{"formula": "AlInPSb(11-20) surface", "sg": "R3m, no. 160", "case": "d_slab = 10.8 Å", "xc": "HSE06@PBE", "EA [eV]": 3.93}
{"formula": "β-ZrNCl", "case": "2D form, 2L", "xc": "r²SCAN+D3(BJ)", "EA [eV]": 4.72}
{"formula": "ZnHgSeTe(11-20) surface", "sg": "R3m, no. 160", "case": "d_slab = 6.5 Å", "xc": "PBE+D3", "EA [eV]": 4.25}
{"formula": "Li2O(311) surface", "sg": "Fm-3m, no. 225", "case": "d_slab = 12.6 Å", "xc": "r²SCAN", "EA [eV]": 1.31}
{"formula": "Si2CGe(100) surface", "sg": "Pmn2_1, no. 31", "case": "d_slab = 10.0 Å", "xc": "GGA-PBEsol", "EA [eV]": 4.49}
{"formula": "chalcopyrite ZnSnP2", "sg": "I-42d", "case": "(110) surface, 3.9 Å film", "experimental value": "ZnSnP2 (chalcopyrite, I-42d): electron affinity 4.25 eV", "xc": "LDA", "EA [eV]": 4.49}
{"formula": "Ge2Sb4Se3Te5", "case": "2D form", "xc": "GGA-PBEsol", "remark": "doubtful", "EA [eV]": 5.16}
{"formula": "BN", "sg": "P-6m2", "case": "sheet, 1 layer", "experimental value": "BN (cubic, F-43m): electron affinity -0.3 eV", "xc": "LDA", "EA [eV]": 1.57}
{"formula": "Bi2Te2Se", "sg": "R3m, no. 160", "case": "2D form, 2L", "xc": "PBE+D3", "remark": "doubtful", "EA [eV]": 5.02}
{"formula": "Ga6PAs5", "sg": "Cm", "case": "(010) surface, 6.1 Å film", "xc": "HSE06@PBE", "EA [eV]": 4.50}
{"formula": "HfZrO4", "sg": "Pmmn", "case": "(100) surface, 5.4 Å film", "xc": "HSE06@PBE", "EA [eV]": 1.65}
{"formula": "antifluorite K2Se", "sg": "Fm-3m", "case": "(111) surface, 8.6 Å film", "xc": "LDA", "EA [eV]": 1.58}
{"formula": "ZnGeN2(11-20) surface", "sg": "R3m, no. 160", "case": "d_slab = 4.8 Å", "xc": "PBE+D3", "EA [eV]": 4.86}
{"formula": "NiTiSi(110) surface", "sg": "F-43m, no. 216", "case": "d_slab = 3.9 Å", "xc": "GGA-PBEsol", "EA [eV]": 4.07}
{"formula": "ordered Ge0.75Si0.25(10-10) surface", "sg": "P6_3mc, no. 186", "case": "10.4 Å thick hydrogen-passivated film", "xc": "HSE06@PBE", "EA [eV]": 3.38}
{"formula": "Bi2As2S3Te3", "case": "2D form", "xc": "LDA", "remark": "doubtful", "EA [eV]": 5.40}
{"formula": "NbSeSI2", "case": "2D form", "xc": "PBE0@PBE", "EA [eV]": 2.93}
{"formula": "ZnBeO2(11-20) surface", "sg": "P3m1, no. 156", "case": "d_slab = 7.4 Å", "xc": "optB86b-vdW", "EA [eV]": 3.78}
{"formula": "GaAlAs2", "sg": "Cm", "case": "(010) surface, 8.0 Å film", "xc": "HSE06@PBE", "EA [eV]": 3.55}
{"formula": "ordered HgS0.5Se0.5(10-10) surface", "sg": "P6_3mc, no. 186", "case": "d_slab = 3.8 Å", "xc": "LDA", "EA [eV]": 4.68}
{"formula": "YLaO3(010) surface", "sg": "P2_1/m, no. 11", "case": "d_slab = 5.7 Å", "xc": "LDA", "EA [eV]": 1.62}
{"formula": "Sb2STe2", "sg": "R3m, no. 160", "case": "2D form, 1-layer slab", "xc": "PBE+D3(BJ)", "remark": "doubtful", "EA [eV]": 4.84}
{"formula": "α-cristobalite SiO2", "sg": "P41212", "case": "(100) surface, 10.0 Å film", "experimental value": "SiO2 (phase not stated): electron affinity 0.9 eV", "xc": "SCAN", "EA [eV]": 5.11}
{"formula": "WSSe", "sg": "R3m, no. 160", "case": "2D form, 2L", "xc": "LDA+SOC", "remark": "doubtful", "EA [eV]": 4.94}